1. TaNiAgAl [F-43m], Co_Ni center, 1 out of 8: MS2 DOS near EF (about ±0.4 eV) 0.482 states/eV per atom
2. Y2Ni4ZnAs3 [P-4m2], neutral Ni vacancy (site 3 of 3), 30-atom cell, from the pure elements: LDA (remark: doubtful: it includes the strain energy of another functional's geometry) E_form 0.8 eV
3. Ag2CdSiSSe3 [Cm], (010) surface, 12.2 Å film: HISS calculated Eg (direct) 2.362 eV
4. Ta2WMn [Pmma]: MACE-MPA-0 (machine-learned potential) Hill-averaged shear modulus GH 112.7 GPa, Young's modulus E in the Hill approximation 299.5 GPa, Poisson's ratio (Hill) 0.329, polycrystalline longitudinal sound velocity 5.303 km/s, S-wave velocity of the polycrystalline material 2.679 km/s, Debye temperature from elastic constants 355.8 K
5. tetragonal strontium titanate [I4/mcm], Au_Ti center, 1 out of 8: DSH (remark: doubtful) total spin moment ms of the cell 0.500 μB, largest local spin magnetic moment μ_spin 0.247 μB
6. LaFI2 [P6_3/mmc]: r2SCAN+D3(BJ) cell volume per atom 31 Å³ per atom
7. TiCrN2 [P-3m1], Mn_Cr center (site 1 of 2), 1 out of 12: PBEsol (remark: not the ground state) substitutional energy 0.3 eV
8. CsCaAt3 [Cmcm]: PBEsol Hill-averaged shear modulus GH 6.84 GPa, Young's modulus E in the Hill approximation 17.74 GPa, Poisson's ratio (Hill) 0.296